Computed values

With r2SCAN+rVV10, we obtain for VC₁₀N₂H₈F₃ (I222, No. 23) a distance to the next valence band of its spin of 0.37 eV.

With r2SCAN+U+rVV10, we obtain for Rb3Ag2NiCl8 (P-3m1) a magnetisation of 0.030 T and a spin polarisation at Fermi level of 100 %.

With r2SCAN+rVV10, we obtain for C7H5CuN6S (P21/c) a quadrupole coupling size (S) of 35.5 MHz and a highest NQR line (S) of 17.9 MHz.

With r2SCAN with spin–orbit coupling, we obtain for Cs₃PO₃F₂ (Fmm2, No. 42) a valence spin splitting of 0.00 meV and a conduction spin splitting of 0.00 meV.